First-principles data

CuGaTeSe (space group I212121); r²SCAN and r²SCAN+rVV10; highest polar longitudinal frequency: 240 cm-1
SrCaTeSe (space group R3m), electrons; r²SCAN+SOC; Seebeck coefficient at 300 K (doping 1e+18 per cm³): -490 μV/K; Seebeck coefficient at 300 K (doping 1e+19 per cm³): -294 μV/K; Seebeck coefficient at 300 K (doping 1e+20 per cm³): -120 μV/K; Seebeck coefficient at 300 K (doping 1e+21 per cm³): -30 μV/K
CsSmSiS4 (space group P212121), T = 600 K; r²SCAN+rVV10; cubic forces at classical thermal displacements percent of harmonic: 25; four phonon percent of heat carrying phonons scattering: 17; tunnelling percent of conductivity: 25
BaGeSiS4 (space group P21/m); HSE06; electronic permittivity: 4.89; refractive index: 2.21; birefringence: 0.196; reflectance below the gap: 0.142; electronic polarisability: 24.0 Å³ per formula unit
rock-salt CsCl (space group Fm-3m); r²SCAN+rVV10; rms displacement along one axis at 298 K (Cs): 0.187 Å; rms displacement along one axis at 298 K (Cl): 0.194 Å
BaCuP (space group P-6m2), T = 600 K; r2SCAN; frequency below which heat is carried in 100 nm grains (50%): 63 cm-1; frequency below which heat is carried in 100 nm grains (90%): 119 cm-1
Y3TaO7 (space group C2221); r2SCAN; strongest infrared line: 304 cm-1; strongest infrared line's intensity: 1904 km/mol; total infrared intensity: 12095 km/mol; highest polar longitudinal frequency: 894 cm-1
Ca4Al2(CO3)(OH)12·5H2O (space group P1); r²SCAN+rVV10 and r²SCAN; largest clamped film e31f: 0.13 C/m²; largest harvesting figure: 0.3 GPa
Li3RhH4 (space group Cmcm), electrons; HSE06+SOC; Seebeck coefficient at 600 K (doping 1e+18 per cm³): -570 μV/K; Seebeck coefficient at 600 K (doping 1e+19 per cm³): -374 μV/K; Seebeck coefficient at 600 K (doping 1e+20 per cm³): -193 μV/K; Seebeck coefficient at 600 K (doping 1e+21 per cm³): -77 μV/K
brownmillerite-type Ca2Fe2O5; r²SCAN+U (remark: without LO-TO splitting); highest zone-center phonon: 734 cm⁻¹
CaLaCrTiO6 (space group Pc), at 600 K; r²SCAN+U; lattice thermal conductivity: 2.8 W/(m K); isotopically pure lattice thermal conductivity: 2.8 W/(m K); lattice thermal conductivity in 100 nm grains: 2.3 W/(m K); lattice thermal diffusivity: 0.84 mm²/s; isochoric heat capacity: 3.35 MJ/(m³ K); heat capacity weighted anharmonic linewidth percent of frequency: 5.0
In2S (space group P31m); r²SCAN+rVV10; mean phonon frequency: 100 cm-1; Debye temperature of the mean phonon frequency: 192 K; widest phonon gap: 0 cm-1; zero point energy: 18.6 meV/atom; isochoric specific heat at 298 K: 0.279 J/(g K)
P2TeO7 (space group P-1); r2SCAN; strongest infrared line: 908 cm-1; strongest infrared line's intensity: 2298 km/mol; total infrared intensity: 11145 km/mol; highest polar longitudinal frequency: 1288 cm-1
zinc-blende CuCl (space group F-43m); r2SCAN; mean longitudinal polar phonon: 24 meV
KAgP2O6 (space group P21/c); r2SCAN; mean on site force constant (K): 36 N/m; mean on site force constant (Ag): 51 N/m; mean on site force constant (P): 1009 N/m; mean on site force constant (O): 370 N/m
Heusler Rh2CuSn; r2SCAN; vibrational free energy (50 K): 29 meV/atom; vibrational free energy (100 K): 25 meV/atom; vibrational free energy (200 K): 6 meV/atom; vibrational free energy (298 K): -24 meV/atom; vibrational free energy (600 K): -159 meV/atom; vibrational free energy (1000 K): -399 meV/atom